- H-decorated O vacancy near the interface of amorphous La2O3 on amorphous SiO2, 0.5 Å from interface 1 on the amorphous La2O3 side: TASK (remark: one site in one model; includes a wider rearrangement of the stack; the same calculation in HSE06 missed its lab check) transition level above valence band of amorphous La2O3 (+1/-1) 3.52 eV
- oxygen vacancy (V_O) close to the interface between amorphous La2O3 and amorphous HfO2, within a-HfO2, 3.2 Å beyond interface 2, first shell of 3 Hf: hybrid DFT (HSE06) (remark: one site in one model; not converged with the cell's size; a lower structure may be missing; this method missed its lab check) transition level above valence band of amorphous La2O3 (+2/0) 3.46 eV, transition level below conduction band of amorphous La2O3 (+2/0) 1.26 eV, transition level above valence band of amorphous HfO2 (+2/0) 4.21 eV, transition level below conduction band of amorphous HfO2 (+2/0) 1.35 eV